First-principles data

Compound	Space group	System	Method	Remark	Result
bicrystal of bcc Mo with interstitial C at the asymmetric Σ33 33.6° boundary (-2 -13 5)∥(-3 -3 2)	-	rank 56 among 76 sites, lowest MLIP energy first, solute density 0.72 nm⁻²	LAK + Landauer transport	the same calculation in r2SCAN missed its lab check on pure metals' clean boundaries	additional specific resistance due to the solute 0.041 fΩ m²; RA product 0.928 fΩ m²; mean electron reflectivity seen from the (-2 -13 5) grain 52.4 %; mean electron reflectivity seen from the (-3 -3 2) grain 51.9 %; Landauer conductance divided by cross-sectional area 0.5617 ×10¹⁵ S/m²
the gas-phase dissociative ionization e⁻ + SiH2(PH3) → SiH2⁺ + PH3 + 2 e⁻	-	-	r2SCAN-D4//ωB97X-D3(BJ)	not checked against measurements	0 K thermochemical threshold energy 10.12 eV
gas-phase reaction Ga(dmae) → Ga + dmae	-	dmae: 2-dimethylaminoethoxo	PBE0-D3(BJ)	not checked against measurements	enthalpy of bond dissociation at 298 K 405.4 kJ/mol; molar reaction entropy Δ_rS_m at 298 K and 1 bar 137 J/(mol K)
S + Sn system (two neutral atoms in free space)	-	head-on impact, CM-frame energies, lowest electronic state obtained	scalar-relativistic LDA	not checked against measurements	distance of closest approach r_0 at E = 1000 eV 0.570 Å; distance of closest approach r_0 at E = 3000 eV 0.3855 Å
Nb	Im-3m, #229	exchange of a solute Ta atom with a neighboring Nb vacancy, jump distance 2.86 Å, fractional displacement (0.5, 0.5, 0.5)	DFT (r2SCAN)	not checked against measurements	energy barrier E_b 0.82 eV
Si(001)-(2×1) surface terminated with hydrogen except at the reaction site	-	gain peak (mostly the antisymmetric Ge-H stretch of GeH3 bonded to Ge) in the infrared difference spectrum (after less before, reacting groups only, field normal to the surface, 20 cm-1 line width) of the step Ge2H6(g) → GeH3* + GeH3* (at neighbouring atoms of two dimers in one row (bare Ge and bare Ge)), slab model with a cell area of 2.4 nm²	r2SCAN+rVV10	the product may have lower forms	harmonic frequency 2148 cm⁻¹
model native oxide of Cu: Cu2O(100), bridging OH coverage 5.6 per nm²	-	reaction [C2H3O2]* + MoCl5 → Cl* + [C2H3O2]MoCl4* at a full inhibitor layer of acetic acid (bound by AcOH + OH* → C2H3O2* + H2O; 5.6 per nm²), 1.43 nm² periodic slab model	HSE06-D3(BJ)//r2SCAN+rVV10	not checked against measurements; its electronic state is in doubt; the top may be a constrained point on the way into the layer	apparent barrier (transition state vs. separated reactants) -0.07 eV
gas-phase ion-pair formation e⁻ + SiH3Ph → SiH2Ph⁺ + H⁻ + e⁻	-	-	ωB97M-V//ωB97X-D3(BJ)	not checked against measurements	0 K thermochemical threshold energy 9.77 eV
an isolated pair of neutral Rh and Cs atoms	-	lowest electronic state found, relative to the separate atoms	scalar-relativistic LDA	not checked against measurements	energy relative to the separated atoms at R = 0.8 Å 671.9 eV; energy relative to the separated atoms at R = 0.9 Å 425.5 eV; energy relative to the separated atoms at R = 1 Å 267.4 eV; energy relative to the separated atoms at R = 1.1 Å 166.8 eV; energy relative to the separated atoms at R = 1.2 Å 103.7 eV; energy relative to the separated atoms at R = 1.3 Å 64.07 eV
first transition state for Si-N bond cleavage in the silicon nitride cluster model Si(NH2)2F-NHSiH3 by HF in water	-	2 further explicit waters, etchant at 1 mol/L, associative path; at this point: Si-F forms	B3LYP-D4/C-PCM	-	internuclear distance of the scissile Si–N bond to the leaving group 1.687 Å; magnitude of the imaginary vibrational frequency 94 cm⁻¹; Si···F distance for the bond being formed 2.765 Å; entering group–reaction centre–leaving group angle 80 deg
CH2NH on Si-terminated C54-TiSi2(111)	-	-	rev-vdW-DF2	-	adsorbate N–H bond length 1.02 Å
the reaction cyclo[C(CH2CH3)(O)CHCHCHCH]* → (EtCp)* + O* on Rh(111)	-	-	optB88-vdW//rev-vdW-DF2	the same calculation in rev-vdW-DF2 missed its lab check	forward barrier E_a,fwd, referenced to the adsorbed reactant 0.38 eV
YMgZn	P-62m	r2SCAN structure	HSE06 + Boltzmann transport with a constant mean free path	not checked against measurements	transverse ordinary magnetoresistance Δρ/ρ_0 (three-axis mean, B × mean free path = 100 T·nm) 2.8 %; transverse ordinary magnetoresistance Δρ/ρ_0 (three-axis mean, B × mean free path = 1000 T·nm) 61 %; longitudinal Lorentz-force magnetoresistance Δρ/ρ_0 (three-axis mean, B × mean free path = 100 T nm) 1.4 %; longitudinal Lorentz-force magnetoresistance Δρ/ρ_0 (three-axis mean, B × mean free path = 1000 T nm) 27 %
the aqueous cleavage of the Si-O bond of Si(CH(CH3)2)(OH)2-OSiH3 (a cluster model of a low-k film or a silane's monolayer) by water	-	3 further explicit waters, in pure water, associative path	LC-ωPBE-D3(BJ)/SMD//B3LYP-D4	this method missed its lab check	Gibbs free energy of association of the separated reactants into the reactant complex at 25 °C 12.9 kJ/mol; Gibbs free energy change for forming the intermediate adduct from the separated reactants at 25 °C 112.8 kJ/mol; G_rel of the product complex (25 °C, reference: infinitely separated reactants) 32.2 kJ/mol
SiC	P63mc	stacking fault (4,1) on (0001), 4H polytype, Zhdanov numbers counted towards the Si face	HSE06 on r2SCAN geometries	-	electron potential-energy step across the fault, towards the cation face -0.068 eV
charge-compensated Y/Ge co-doped polar orthorhombic ZrO2 (Pca2_1) with Y on 12.5% and Ge on 6.25% of cation sites and vacancies on 3.12% of O sites	-	stress-free, one Zr26Y4Ge2O62 SQS, monodomain, 1 = long axis, 3 = polarization direction with fluorite as the nonpolar reference	hybrid DFT (HSE06)	not checked against measurements; the polar phase is strongly distorted	piezoelectric stress constant e31 -0.14 C m⁻²; piezoelectric stress constant e32 -0.79 C m⁻²; piezoelectric stress constant e15 0.09 C m⁻²; piezoelectric stress constant e24 0.80 C m⁻²
a-SiO2 (4.1 OH/nm²)	-	pinacolborane adsorbed, 1.45 nm² periodic slab model	r2SCAN+rVV10	one patch of a glass that a learned potential made; the slab has a lower form	nearest-neighbor distance from the molecule's O to surface H 1.84 Å; Bader net charge of the adsorbate 0.05 e
interstitial H in a stack of orthorhombic Hf0.5Zr0.5O2 between W(001) electrodes with 6.0 more O per nm²	-	0.9 Å from the outermost atomic plane of the electrode at interface 2, 7.5×10¹³ cm⁻²	LAK	one site in one model; only its sign was checked against measurements	ΔΦ_B,n (> 0 when the effective work function increases) 0.11 eV
gas-phase reaction Ba(allyl)2 → Ba(allyl) + allyl	-	-	ωB97M(2)//PBE0-D3(BJ)	not checked against measurements	enthalpy of bond dissociation at 298 K 234.1 kJ/mol
fluorinated anatase TiO2(101), with 10.3 F per nm²	-	ligand transfer F* + SiCl2(CH3)2 → Cl* + SiFCl(CH3)2, which hands Cl to a top Ti atom (originally bonded to 4 O and 2 F), in-plane supercell area: 1.16 nm2	transition-state theory on RPBE//r2SCAN+rVV10	r2SCAN+rVV10 missed its lab check on barriers	log10 of the pseudo-first-order rate constant in s⁻¹ per free site, from the gas at 1 Torr and 150 °C -24.4; log10 of the pseudo-first-order rate constant in s⁻¹ per free site, from the gas at 1 Torr and 250 °C -19.7; log10 of the pseudo-first-order rate constant in s⁻¹ per free site, from the gas at 1 Torr and 350 °C -16.4
adsorbed SiH3(NiPr2) on the clean p(2×2)-reconstructed Si0.5Ge0.5(100) surface with buckled dimers	-	intact molecule, surface coverage 0.82 nm^-2	r2SCAN+rVV10	one random arrangement of the alloy	net Bader charge of the adsorbate -0.03 e; E_vac(after adsorption) − E_vac(before adsorption) -1.00 eV
amorphous Si3N4 with 4.3×10¹⁴ cm⁻² NH2 and 4.3×10¹⁴ cm⁻² NH	-	reaction [C7H5O2]* + MoO2Cl2 → Cl* + [C7H5O2]MoO2Cl at a full inhibitor layer of benzoic acid (bound by PhCOOH + NH2* → C7H5O2* + NH3; 4.3 per nm²), 1.16 nm² supercell, gas pressure 10 Pa	transition-state theory on rev-vdW-DF2//r2SCAN+rVV10	not checked against measurements; a higher saddle may lie on the way; its edge-sharing tetrahedra may be unusually reactive; one patch of a glass that a learned potential made; the slab has a lower form; with estimated vibrations	log10(k/s⁻¹) from the adsorbed state at 400 °C -8.0
GeBr3 + Cl⁺ + 2e⁻ channel in the electron ionization of gas-phase GeClBr3	-	-	PBE0-D3(BJ)//ωB97X-D3(BJ)	not checked against measurements	0 K thermochemical threshold energy 16.55 eV
two-HF pathway for Mo–O cleavage in the MoO2(OH)-OMoO2OH model of MoO3 in aqueous solution	-	3 more waters included explicitly, 1 mol dm⁻³ etchant with its components already associated, metal first takes up the new ligand	ωB97M-V/C-PCM//B3LYP-D4	this method missed its lab check; the metal has fewer neighbors than in many solids, so may react far more easily than its film; the metal may hold too few waters; ωB97M-V's barriers on metals are below measured ones; forms with a further bridge, which can be much lower, were left out	Δ‡G at 25 °C (greatest increase from the reactants or any preceding local minimum) 44.3 kJ/mol; log10 of the Eyring rate constant per bond (s⁻¹) at 25 °C and 1 M preassociated etchant 5.0
Cu	Fm-3m	free-standing 3.92 nm thick (111) film, 19 atomic layers, 300 K, current along [1-21]	DFT (r2SCAN)	not checked against measurements	width-normalized ballistic conductance 54.8 G₀/nm; ballistic electrical conductance divided by cross-section area 1.08 ×10¹⁵ S/m²; ballistic G/A as a fraction of the bulk value 0.959; relative conductivity σ/σ_bulk (constant-τ approximation, same τ for both) 0.931
RuAl(110) (clean surface)	-	surface Al atom (bonded to 6 Ru and 3 Al, and to Cl of the adsorbate; level with the adsorbate-free surface's top heavy atom) beside reacted SiMe3Cl (split into C2H6Si (on Ru), CH3 (on Ru) and Cl (on Al and Ru)), adsorbed at a surface density of 1.00 × 10¹⁴ per cm²	r2SCAN ΔSCF on r2SCAN+rVV10 geometries	its lab check passed, but had no case like this; other products may be lower	aluminum 2p3/2 core-electron binding energy shift (ΔCEBE) from the same level in the substrate 0.62 eV; ΔBE_initial(Al 2p3/2) vs. substrate peak 0.77 eV; screening component of the substrate-referenced aluminum 2p3/2 binding-energy shift -0.15 eV
gaseous RuF5	-	name: ruthenium pentafluoride	binary-encounter-Bethe (BEB) theory on Hartree-Fock orbitals with an ωB97M-V threshold	not checked against measurements; its ionization threshold is unsure; Hartree-Fock's electronic state may differ from DFT's	total EI cross section (200 eV) 7.72 Å²; total EI cross section (500 eV) 5.29 Å²; total EI cross section (1000 eV) 3.42 Å²
Si(001)-(2×1)-H surface with the in-plane lattice strained −1.5% from its unstrained value	-	neutral As atom on Si's site, 2.29 nm² simulation cell	r2SCAN+rVV10	this method missed its lab check	E(top layer) − E(layer 9) 0.43 eV; ΔE(9→2), negative when favorable 0.05 eV; E(layer 3, between dimer rows) − E(layer 9) 0.18 eV; segregation energy from layer 9 to layer 3 (beneath a dimer row), negative if favorable -0.01 eV; energy of the atom in the fourth layer between the dimer rows relative to the ninth layer 0.09 eV; segregation energy from layer 9 to layer 4 (beneath a dimer row), negative if favorable 0.00 eV
gas-phase dissociative ionization e⁻ + GeMeF3 → GeMeF2⁺ + F + 2 e⁻	-	-	PBE0-D3(BJ)//ωB97X-D3(BJ)	not checked against measurements	0 K thermochemical threshold energy 13.63 eV
gaseous Ni(triaz)2	-	triaz: 1,3-diisopropyltriazenido	ωB97M-V//PBE0-D3(BJ)	a ground state's spin is unsure	ground-state multiplicity 1
amorphous HfO2 with 6.7 OH per nm²	-	bis(ethylcyclopentadienyl)ruthenium adsorbed on a full inhibitor layer of butanethiol (bound by BuSH + OH* → C4H9S* + H2O; 3.3 per nm²), less one molecule per cell,, 1.19 nm² cell, gas at 10 Pa	transition-state theory on HSE06-D3(BJ)//r2SCAN+rVV10	not checked against measurements; one patch of a glass that a learned potential made; with estimated vibrations	log10 of the equilibrium site occupancy (fraction of sites) by the intact molecule at 250 °C, neglecting reactions -4.2
one Ti atom on free-standing pristine monolayer GaSe	-	-	RPBE on r2SCAN+rVV10 geometries	the same calculation in r2SCAN+rVV10 missed its lab check; a lower state that displaces an atom of the sheet isn't counted	binding energy at the most stable site, relative to the free atom (positive = bound) 2.41 eV